Calculated properties

hybrid DFT (HSE06) run on Ba4PbAt4 [C2/m] finished: calculated energy gap = 0.77 eV
hybrid DFT (HSE06) run on ordered Cd0.5Zn0.5S [Cm], (010) surface plane, d_slab = 3.9 Å finished: calculated energy gap = 3.41 eV
HSE12 run on La2Au6Al [P-3m1], (11-20) surface plane, d_slab = 12.5 Å finished: calculated energy gap = 0.00 eV
hybrid DFT (HSE06) run on FeCo4 [I4/m], (100) surface plane, d_slab = 9.4 Å finished: calculated energy gap = 0.00 eV
BLYP run on LaGaTeSe [Pm] finished: calculated energy gap = 1.52 eV
HISS+SOC run on ZrTa2SiC4 [P3m1] finished: calculated energy gap = 0.00 eV
HSE12 run on SrPS4 [P-1] finished: calculated energy gap = 3.71 eV
hybrid DFT (HSE06) run on ordered ZnS0.25Se0.75 [Cm], (010) surface plane, d_slab = 9.8 Å finished: calculated energy gap = 2.94 eV
hybrid DFT (HSE06) run on CaPb4Te4Se [I4/m] finished: calculated energy gap = 1.58 eV
r2SCAN+D3(BJ) run on SbVS4 [P2/m] finished: calculated energy gap = 0.00 eV
DFT (LDA) run on Au6Ag5Cu [Immm], (001) surface plane, d_slab = 12.1 Å finished: calculated energy gap = 0.00 eV
r2SCAN+rVV10 run on Sr3CoC3P3 [P6_3/m] finished: calculated energy gap = 0.44 eV